Computed values

WMoS$_{4}$, 2D slab by DFT (r2SCAN) => calculated VBM–CBM gap 1.93 eV
Li$_{2}$TlSe$_{2}$ in I4/mmm by TPSS => calculated VBM–CBM gap 0.00 eV
B$_{2}$S$_{2}$Te in I4$_{1}$md, -3.6% [110] uniaxial strain by hybrid DFT (HSE06) => calculated VBM–CBM gap 2.49 eV
InGa$_{3}$Te$_{2}$Se$_{2}$ in P3m1 by GW (G0W0 from PBE) (remark: doubtful: the step to a band edge, which was taken from another method's bands, may not hold here) => calculated VBM–CBM gap 0.00 eV
SZO in Pm$\bar{3}$m, same cell size and shape as BaZrO$_{3}$ by HSE06@PBE => calculated VBM–CBM gap 5.06 eV
CuGaAsCl in I2$_{1}$2$_{1}$2$_{1}$, (100) plane strained biaxially by -2.4% by hybrid DFT (HSE06) => calculated VBM–CBM gap 1.33 eV
CaCdZn$_{6}$S$_{8}$ in P$\bar{4}$2m by HSE06@PBE => calculated VBM–CBM gap 2.90 eV
La$_{4}$HfTi$_{3}$O$_{14}$ in R$\bar{3}$m, (0001) plane strained biaxially by -1.2% by DFT-PBE => calculated VBM–CBM gap 2.96 eV